[r2SCAN] AlMg [P4/mmm]: hyperbolic bandwidth = 0.00 eV, CIELAB chroma C*_ab = 1, color coordinate L* = 94, a* value = -1, CIELAB yellow-blue coordinate b* = -1, minimum ħω_p over polarizations = 8.91 eV
[r²SCAN+rVV10] ISe₂Tl₅ [I4/mcm]: m_h* along the heaviest direction = 0.51 mₑ, splitting between the top two valence bands at the VBM = 0.07 eV, smallest splitting between the lowest and next conduction bands near the conduction band minimum = 0.03 eV, smallest energy separation to the next band among states near the valence band maximum = 0.01 eV, heavier-carrier mean m* = 0.36 mₑ